Calculated properties

strontium cadmium oxide (SrCd3O4) (space group Pm-3m, #221) by DFT-LDA => calculated energy band gap 0.00 eV
zincblende gallium(III) arsenide (space group F-43m, #216), uniaxial [110] strain of -1.5% by GGA-PBEsol => calculated energy band gap 0.38 eV; vs expt.: unstrained GaAs (cubic, F-43m): band gap 1.4 eV (298 K)
rocksalt calcium sulphide (space group Fm-3m, #225), (111) plane strained biaxially by +0.8% by HSE => calculated energy band gap 3.34 eV; vs expt.: unstrained CaS (Fm-3m): band gap 4.4 eV
lithium antimonide (Li3Sb) (space group Fm-3m, #225), uniaxial [110] strain of -0.8% by PBE0@PBE => calculated energy band gap 1.80 eV; vs expt.: unstrained Li3Sb (β, Fm-3m): band gap 1.25 eV
ordered Sc0.75Al0.25N (space group P-6m2, #187) by GW (G0W0@PBE) => calculated energy band gap 2.17 eV
hafnium platinum silicide (HfPtSi) (space group F-43m, #216), ε_biax = +2.4% in the (001) plane, all other strains zero by GW (G0W0@PBE) => calculated energy band gap 1.46 eV
cesium hexafluoroantimonate (CsSbF6) (space group R-3, #148), in the CsBrF6 lattice by PBE0@PBE => calculated energy band gap 8.44 eV
sinoite (disilicon dinitride oxide), at 4 gigapascals by r²SCAN => calculated energy band gap 5.93 eV
Ti2MoCN2 (space group P3m1) by GGA-PBEsol => calculated energy band gap 0.00 eV
fluorite-type SrCl2 (space group Fm-3m), +2% biaxial strain in the (001) plane by HSE06@PBE => calculated energy band gap 6.43 eV; vs expt.: unstrained SrCl2 (Fm-3m): band gap 7.5 eV
NaNCS (space group R3m, #160) by HSE06@PBE => calculated energy band gap 4.87 eV
beta-Sn (space group I41/amd), at 6 GPa by PW91 => calculated energy band gap 0.00 eV; vs expt.: Sn (I41/amd) at ambient pressure: band gap 0 eV (a metal, no gap)
B2PSb (space group R3m), +1% biaxial strain in the (0001) plane by revPBE+D3(BJ)+SOC => calculated energy band gap 0.30 eV
wurtzite BP (space group P63mc), +1% biaxial strain in the (0001) plane by HSE => calculated energy band gap 1.92 eV; vs expt.: unstrained BP (zinc blende, F-43m): band gap 2.0 eV
AlB3N4 (space group P-43m, #215) by HSE06@PBE => calculated energy band gap 5.00 eV
Ba-Li compound BaLi (space group Pm-3m, #221) by r²SCAN => calculated energy band gap 0.00 eV